ordered In0.25Ga0.75Sb [R3m] | revPBE0 | calculated widest DOS gap near the Fermi level E_F 1.029 eV | calculated energy gap between occupied and unoccupied states 1.029 eV; vs expt.: In0.25Ga0.75Sb (alloy, F-43m): band gap = 0.5 eV (polycrystal, 300 K, electrical and optical)
Sc2CrH6 [Fm-3m], substitutional Mn on the Cr site, on 1 of 4 sublattice sites | AM05 | calculated energy gap between occupied and unoccupied states 0.000 eV
hexagonal iron germanide | LDA (VWN) | electronic DOS in a window of about ±0.4 eV centered on the Fermi energy 0.907 states/eV per atom | near-E_F spin polarization -57.91 % | maximum spin magnetic moment on a single atom 1.273 Bohr magnetons; vs expt.: ordered moment = 1.7 μB (hexagonal, for Fe, neutron diffraction)
BaRh3Ge2 [Imma], substitutional As on the Ge site, on 1 of 12 sublattice sites | DFT-HSE06 | electronic DOS in a window of about ±0.4 eV centered on the Fermi energy 0.289 states/eV per atom
ZrRu3C [R-3m] | MS1 | calculated bandgap 0.00 eV
Ti6VCrMn8 [I4/mmm] | DFT-HSE06 (remark: doubtful: the average over energy may be far from the value at the Fermi level itself, and can even change the other way) | electronic DOS in a window of about ±0.4 eV centered on the Fermi energy 0.672 states/eV per atom
Sr4Mg2Bi3P [Cm] | DFT-PBEsol | bulk modulus 35 GPa
potassium hexafluoroplatinate(V) [R-3m] | DFT-PBEsol | electronic DOS in a window of about ±0.2 eV centered on the Fermi energy 1.380 states/eV per atom | Hill-averaged shear modulus G_H 7.43 GPa | E_VRH 19.55 GPa | elastic stiffness constant C11 29.42 GPa | elastic stiffness constant C12 15.77 GPa | elastic stiffness constant C13 9.07 GPa
Sc5Te2 [Cmcm], neutral native Te interstitial, Sc-rich case, periodic cell with 28 atoms | DFT-HSE06 (remark: doubtful: it includes the strain energy of another functional's geometry) | E_f 4.57 eV
Os3Pd4 [C2/m] | DFT-r2SCAN | average distance between Os and its 12 nearest neighbours 2.715 Å
K4AgAuP2 [C2/m], neutral P-on-Ag antisite, 32-atom cell, from the pure elements | SevenNet-0 (machine-learned potential) | E_f 0.33 eV
LaTeO4F [C2/m] | DFT-r2SCAN | electron effective mass m* 0.92 m₀
Ti3Ta2NbRu6 [P4mm], neutral Ti-site vacancy (site 1 of 3), supercell size: 24 atoms, reference: pure elements | DFT-PBEsol | E_f 2.32 eV
VPt3S4Se4 [Pm], nanosheet, 2-layer stack | DFT-r2SCAN | maximum spin magnetic moment on a single atom 1.244 Bohr magnetons
Sr2CdO3 [P-3m1], (10-10)-oriented surface, film 9.2 angstroms in thickness | r2SCAN+rVV10 | electron affinity (EA) 2.30 eV
Ba2SrCl6 [Immm], (100)-oriented surface, film 10.1 angstroms in thickness | DFT-PBEsol | VBM depth below vacuum 6.22 eV
CaSnF6 [Fm-3m], (001)-oriented surface, film 12.7 angstroms in thickness | DFT-r2SCAN | electron affinity (EA) 3.70 eV
sodium hexafluorobismuthate [R-3], neutral native F interstitial, supercell size: 32 atoms, reference: pure elements | SevenNet-l3i5 (machine-learned potential) | E_f 0.52 eV
K2S2O5 [P21/m], substitutional N on the O site (site 1 of 3), on 1 of 20 sublattice sites | DFT-PBEsol | total spin moment per cell 1 Bohr magnetons | maximum spin magnetic moment on a single atom 0.121 Bohr magnetons
MgMnC2O6 [R-3], neutral antisite Mg on the Mn sublattice, calculated in a cell of 40 atoms | PBEsol+DMFT | maximum PM-phase persistent d-shell moment 4.867 Bohr magnetons | largest instantaneous d-shell moment m_inst 4.880 Bohr magnetons
Zn2SiO4-V [Imma], Nb substituting for Si, 1 in 4 | DFT (LDA) (remark: doubtful: the moment doesn't fit the electron count, so bands are partly filled on this k-mesh) | total spin moment per cell 0.774 Bohr magnetons | maximum spin magnetic moment on a single atom 0.477 Bohr magnetons
Li3ClI2 [Imm2], (100)-oriented surface, film 6.4 angstroms in thickness | DFT-HSE06 | calculated lowest direct bandgap 5.459 eV
In3Ga3As4Sb2 [Pm] | HSEsol | calculated energy gap between occupied and unoccupied states 0.025 eV
NpSeO5 [P21/m], sheet, 2 layers | EV93 | maximum spin magnetic moment on a single atom 1.132 Bohr magnetons